compound & symmetry & theory & result \\
\hline
Cl1 Cu1 Lu2 Se3 & R3m, #160 & r2SCAN+rVV10 & computed VBM–CBM gap 0.70 eV \\
As1 Cu1 Mn1 & Pnma, #62 & r2SCAN & computed VBM–CBM gap 0.09 eV \\
AgRhP2Se6 & P2/c & r2SCAN+rVV10 & energy above the convex hull of competing phases -1 meV/atom \\
Co1 Cr1 Li2 O4 & Imma, #74 & r2SCAN+U & highest magnetic moment on any atom 2.40 Bohr magnetons; saturation magnetic polarisation Js 0.00 T; lowest energy among non-FM spin configurations, referenced to FM -23 meV per magnetic atom \\